First-principles data

Calculations on Al on Mg's site next to Ti on Mg's site in MgO (space group Fm-3m) (charge +1, spin 1, about C2v symmetry, nucleus: Ti with 6 O at 2.14 to 2.17 Å, part of the defect and with the most spin) with hybrid DFT (HSE06) (remark: transition-metal guests' couplings missed their lab check; much of the isotropic part may be the PAW potential's error; the orbital term is left out, and may be large) yield a smallest-magnitude principal value of the ⁴⁷Ti hyperfine tensor of 25.9 MHz, an intermediate-magnitude principal value of the ⁴⁷Ti hyperfine tensor of 43.0 MHz, a principal titanium-47 hyperfine parameter of greatest magnitude of 45.3 MHz and a core spin-polarisation contribution to the ⁴⁷Ti Fermi contact term of 50.4 MHz.